Calculated properties

Compound	Case	Method	Remark	Initial-state Ga 1s core-level binding energy shift relative to the Ga average in the defect-free film [eV]	Initial-state ΔBE(Ga 1s) vs. the same atom without the defect [eV]
InGaZnO4 (amorphous)	Ga atom (bonded to 4 O; 3.85 Å from the defect) at an O vacancy (charge 0; the missing O was bonded to 1 In, 2 Ga and 1 Zn; nearest metals Ga at 1.5 Å, Ga at 1.7 Å, Zn at 2.2 Å, In at 2.4 Å and Ga at 3.5 Å)	DFT-r2SCAN	not checked against measurements; a learned potential made the glass; with the core hole its sign may differ	0.16	0.14